Calculated properties

in-plane migration of the substitutional P plus Ru-site vacancy pair along the Σ3 (111)[1-10] symmetric tilt boundary of RuAl with the CsCl structure
functional: PBEsol
remark: not checked against measurements; the defect's lowest form includes an antisite, and might come apart; a path might leave an antisite behind
migration activation energy Ea,m parallel to [1-10]: 2.32 eV
migration activation energy Ea,m parallel to [11-2]: 2.32 eV

freestanding Hf0.5Zr0.5O2 membrane with (101) faces and 12 cation layers, derived from the polar oIII polymorph (Pca2_1), c-axis polarization, alternating hafnium and zirconium planes, uptake of 1 OH⁻ per 37 Å² on the positive face and as many H⁺ on the negative face
functional: r2SCAN+rVV10
remark: not checked against measurements; the bare film is only metastable
total-energy change per pair of compensating surface charges, relative to the bare film, with H2O consumed (negative if favored): -3.942 eV

(2×2) reconstruction of clean InAs(111)B, reaction SiH4(g) → SiH3* + H* (dissociative adsorption) at two atoms of one trimer (bare As and bare As), 1.92 nm² slab cell
functional: r2SCAN+rVV10
remark: not checked against measurements
adsorption energy before reaction (negative if bound): -0.28 eV

a single Bi adatom at a close-packed step of Pt(100)
functional: transition-state theory on r2SCAN+rVV10
remark: this method missed its lab check on barriers; the program warned about an electronic state; the prefactor is assumed, and may be tenfold off
step-down rate per path via exchange with a step-edge atom at 25 °C: 6.7e-12 s⁻¹
step-down rate per path via exchange with a step-edge atom at 100 °C: 3.4e-07 s⁻¹
step-down rate per path via exchange with a step-edge atom at 250 °C: 0.080 s⁻¹
step-down rate per path via exchange with a step-edge atom at 400 °C: 75 s⁻¹